DFT results

When Sn₃ScGe₄ (Pm3̄m) is calculated with LDA, the shear modulus (Hill average) is 14.81 GPa, the Young's modulus (Hill average) is 41.52 GPa, the elastic constant C11 is 133.9 GPa, the elastic constant C12 is 38.08 GPa and the elastic constant C44 is 4.84 GPa.
When WMoTe4 (P-3m1) (-1.6% biaxial strain in the (0001) plane) is calculated with PBEsol, the hole mass (harmonic mean over directions) is 0.577 m_e.
When AlGa₅N₆ (R3) is calculated with PBEsol, the static dielectric constant is 10.1.
When ZnK₆S₄ (P6₃mc) is calculated with LDA, the electron effective mass is 0.33 m_e.